Computed values

Within r²SCAN, a Ga atom (bonded to 5 O at 1.83 to 2.15 Å) in amorphous InGaZnO4 quenched at 3 K/ps (quenched structure 1, no defects) (remark: such values missed their lab check; a learned potential made the glass) is found to have a quadrupole coupling C_Q of ⁷¹Ga of 9.3 MHz and a field-gradient asymmetry η of 0.62.